compound, case, functional, remark, XPS chemical shift ΔEb of the O 1s level relative to its mean in the defect-free film [eV]
InGaZnO₄ with an amorphous structure, "O atom (neighbours Zn at 1.93 Å (which has 4 O), Ga at 1.95 Å (4 O), Zn at 2.11 Å (5 O), In at 2.22 Å (6 O); 3.79 Å from the defect) at interstitial H (charge -1; as H on metal; nearest metals Ga at 1.9 Å, In at 1.9 Å, Ga at 3.2 Å, Ga at 3.2 Å and Ga at 3.4 Å)", LAK ΔSCF on r²SCAN geometries, "not checked against measurements; a learned potential made the glass; usually not the lowest form at this charge; includes a lasting rearrangement of the glass; without the cell's charged background, about 0.2 eV higher per unit of positive charge", -0.60